the aqueous cleavage of the Si-O bond of Si(CH3)2-O in the ring Si(CH3)2O(SiH2O) (a cluster model of a low-k organosilicate) by water (helped by H3PO4), 3 further explicit waters, etchant at 1 mol/L, associative path | B3LYP-D4/C-PCM (remark: this method missed its lab check) | Gibbs energy rise at 25 °C (between the two points that set ωB97M-V's barrier): 38.3 kJ/mol
aqueous acid attack by H3O⁺ on cluster-modeled TiO2 (TiF3-OTi(OH)3) with hydrolytic Ti-O bond rupture, microsolvated by 3 additional H2O, c(etchant) = 1 mol/L, bond hydrolysis | B3LYP-D4/C-PCM (remark: this method missed its lab check; the metal has fewer neighbors than in many solids, so may react far more easily than its film; the metal may hold too few waters; ωB97M-V's barriers on metals are below measured ones; forms with a further bridge, which can be much lower, were left out) | Gibbs energy rise at 25 °C (between the two points that set ωB97M-V's barrier): 41.8 kJ/mol
aqueous-phase scission of the zirconium–oxygen bond in Zr(OH)3-OZr(OH)3 (a molecular model for ZrO2) by H3PO4, 3 extra explicit H2O, [etchant] = 1 M, incoming ligand coordinates to the metal first | B3LYP-D4/C-PCM (remark: this method missed its lab check; the metal has fewer neighbors than in many solids, so may react far more easily than its film; the metal may hold too few waters; ωB97M-V's barriers on metals are below measured ones; forms with a further bridge, which can be much lower, were left out) | Gibbs energy rise at 25 °C (between the two points that set ωB97M-V's barrier): 39.9 kJ/mol
aqueous oxidation of the Si-As bond of SiF3-AsH2 (a cluster model of arsenic-doped silicon) by H2O2, 3 more waters included explicitly, 1 mol dm⁻³ etchant, oxidation proceeds stepwise | B3LYP-D4/C-PCM (remark: this method missed its lab check) | Gibbs energy rise at 25 °C (between the two points that set ωB97M-V's barrier): 51.8 kJ/mol
aqueous Si(GeH3)(OH)2-GeH3 + OH⁻ reaction (Si–Ge cleavage, SiGe cluster model), associative pathway, 6 additional explicit waters, etchant concentration 1 mol/L | B3LYP-D4/C-PCM (remark: this method missed its lab check; ωB97M-V's barriers for Ge and SiGe are far above those from measured etch rates) | Gibbs energy rise at 25 °C (between the two points that set ωB97M-V's barrier): 68.4 kJ/mol
Si-C hydrolysis step in acidic wet etching of low-k OSG (modeled by the Si(OH)3-CH3 cluster) with aqueous H3O⁺, 6 additional explicit water molecules, 1 M etchant, dissociative pathway | B3LYP-D4/C-PCM (remark: this method missed its lab check; probably too high, as the hydronium must stay beside the bond) | Gibbs energy rise at 25 °C (between the two points that set ωB97M-V's barrier): 168.1 kJ/mol
Ge-Ge bond cleavage in Ge(GeH3)(OH)F-GeH3 (a cluster model of germanium) by OH⁻ in aqueous solution, associative pathway, 3 additional explicit waters, etchant concentration 1 mol/L | B3LYP-D4/C-PCM (remark: this method missed its lab check; ωB97M-V's barriers for Ge and SiGe are far above those from measured etch rates) | Gibbs energy rise at 25 °C (between the two points that set ωB97M-V's barrier): 77.3 kJ/mol